Simulation summary

SrBiO(BO3) in C2/m; r²SCAN; average Sr Bader charge: 1.68 e; average Bi Bader charge: 1.79 e; average B Bader charge: 2.40 e; average O Bader charge: -1.47 e
BaCu2Ge in Pmmn; r²SCAN; average Ba Bader charge: 1.18 e; average Cu Bader charge: -0.23 e; average Ge Bader charge: -0.72 e
LiCdScF6 in P-31c; r²SCAN; average Li Bader charge: 0.92 e; average Cd Bader charge: 1.55 e; average Sc Bader charge: 2.24 e; average F Bader charge: -0.79 e
CaPtF6 in R-3; r²SCAN; average Ca Bader charge: 1.72 e; average Pt Bader charge: 2.07 e; average F Bader charge: -0.63 e